Calculated properties

formula	case	theory	Bader charge of Ge (mean over 3 atoms 2.4 Å from the defect's centre) [e]	Bader charge of Ge (mean over 3 atoms 3.0 Å from the defect's centre) [e]	Bader charge of Ge (one atom 3.4 Å from the defect's centre) [e]	Bader charge of Ge (mean over 3 atoms 3.6 Å from the defect's centre) [e]	Bader charge of Ge (mean over 4 atoms 4.2 Å from the defect's centre) [e]	Bader charge of Ge (mean over 3 atoms 5.0 Å from the defect's centre) [e]
Ge	defect pair of interstitial H and substitutional Si, at the measured lattice, charge -1	r2SCAN meta-GGA	-0.11	0.03	-0.04	0.01	-0.01	-0.02